Sn2Li2O5 in Ccc2, No. 37, uniaxial [010] strain of +1.5% / MACE-MPA-0 (machine-learned potential) / energy relative to the unstrained structure: 0.690 meV atom⁻¹ / stress along the uniaxial loading direction (positive for tension): 0.964 GPa
Al12As9SbP2 in Pm, No. 6, -1.2% isotropic strain within the (010) plane / DFT-PBEsol (remark: doubtful: it includes the strain energy of another functional's geometry) / energy relative to the unstrained structure: -1.065 meV atom⁻¹
GaIn2PAs2 in P3m1, No. 156, uniaxial [0001] strain of +3% / DFT-r2SCAN / energy relative to the unstrained structure: 8.117 meV atom⁻¹ / stress along the uniaxial loading direction (positive for tension): 3.393 GPa
Ni3Fe in R-3m, +1% biaxial strain in the (0001) plane / EAM (force field) / energy relative to the unstrained structure: 2.392 meV atom⁻¹ / ⟨σ∥⟩ (tension positive): 3.365 GPa
ZnGeN2 in R3m, No. 160, -0.8% isotropic strain within the (0001) plane / PW91 / energy relative to the unstrained structure: 1.650 meV atom⁻¹ / ⟨σ∥⟩ (tension positive): -2.758 GPa
beta-quartz SiO2, +1% isotropic strain within the (11-20) plane / non-SCC DFTB (tight binding) / energy relative to the unstrained structure: 1.763 meV atom⁻¹ / ⟨σ∥⟩ (tension positive): 2.173 GPa
Zr3HfCN3 in Amm2, No. 38, uniaxial [001] strain of -3.6% / PET-OMat-S (machine-learned potential) / energy relative to the unstrained structure: 25.35 meV atom⁻¹ / stress along the uniaxial loading direction (positive for tension): -19.83 GPa
SnZn2GeO6 in R3, No. 146, +2.25% isotropic strain within the (0001) plane / rigid-ion Morse (force field) / energy relative to the unstrained structure: 13.06 meV atom⁻¹ / ⟨σ∥⟩ (tension positive): 8.602 GPa
Ga2In2P3Sb in Amm2, No. 38, uniaxial [100] strain of -1.6% / DFT (LDA) / energy relative to the unstrained structure: 1.940 meV atom⁻¹ / stress along the uniaxial loading direction (positive for tension): -1.604 GPa
MnTe in P63/mmc, No. 194, +2.4% isotropic strain within the (0001) plane / DFT-PBE (remark: doubtful: it relaxed to a cell whose proportions differ from the given one's by over 8%) / energy relative to the unstrained structure: 5.536 meV atom⁻¹ / ⟨σ∥⟩ (tension positive): 1.690 GPa
LuSc2N3 in Immm, +2.4% uniaxial strain along [001], other dimensions held / WC / energy relative to the unstrained structure: 8.492 meV atom⁻¹ / stress along the uniaxial loading direction (positive for tension): 9.295 GPa
ordered Mg0.75Zn0.25O in Pm-3m, No. 221, uniaxial [111] strain of -3% / PET-OMat-S (machine-learned potential) / energy relative to the unstrained structure: 8.127 meV atom⁻¹ / stress along the uniaxial loading direction (positive for tension): -8.765 GPa